formula, space group, case, functional, DOS near E_F (about ±0.4 eV) [states/eV per atom]
Au₃Bi₅Sb (gold bismuth antimonide), P31m, "neutral B in an interstitial position, 27-atom host supercell", DFT (LDA), 0.463